monoclinic Y5Ru2O12 [C2/m] was studied in DFT-r2SCAN, where its density equals 5.60 g/cm³, its energy above competing phases equals -27 meV/atom and its cohesive energy equals 6.55 eV/atom. Within DFT-r2SCAN, hexagonal tantalum dioxide fluoride [P-6m2] is found to have a density of 5.91 g/cm³, an energy above competing phases of 49 meV/atom and a cohesive energy of 6.86 eV/atom.